amorphous In-Ga oxide (In:Ga = 2:1), O atom (bonded to 2 In and 2 Ga; 2.44 Å from the defect) at interstitial H (charge +1; as a hydroxyl; nearest metals Ga at 2.4 Å, In at 2.4 Å, Ga at 2.6 Å, Ga at 2.6 Å and In at 2.8 Å)
functional: r2SCAN meta-GGA
remark: such values missed their lab check; a learned potential made the glass; includes a lasting rearrangement of the glass; the sign means little, as η is near 1
¹⁷O quadrupole coupling constant (C_Q): 1.69 MHz
electric-field-gradient (EFG) asymmetry η: 0.93

mercury at the Σ9 (221)[1-10] symmetric tilt grain boundary in fcc aluminum, areal solute density 1/0.96 nm⁻²
functional: RPBE
remark: the same calculation in r2SCAN missed its lab check
solute segregation energy to the lowest-energy site from a substitutional site in bulk Al (negative if bound): -0.36 eV